Simulation summary

1. Na₂LaPrS₄ in P2/m: r2SCAN+rVV10 shifted to the HSE06 gap refractive index at long wavelengths 2.25, electronic permittivity 5.04, refractive index at 589 nm 2.37, birefringence at long wavelengths 0.121, birefringence at 589 nm 0.146, Abbe number 13
2. Fr₂ReI₆ in Fm-3m: r2SCAN+rVV10 shifted to the HSE06 gap refractive index at long wavelengths 2.22, electronic permittivity 4.93, refractive index at 589 nm 2.50, onset of direct absorption at 1 per μm 2.40 eV, calculated onset above band gap 0.30 eV, onset of direct absorption at 10 per μm 2.54 eV